Computed values

[r²SCAN+rVV10] Bi2O2S (Pnnm): V/N = 18 Å3/atom
[r²SCAN+rVV10] WMoO6 (P21): V/N = 13 Å3/atom
[r²SCAN+U] InCrO3 (R3c): V/N = 11 Å3/atom
[r²SCAN+D4] YO(NO3) (Pmmn): V/N = 12 Å3/atom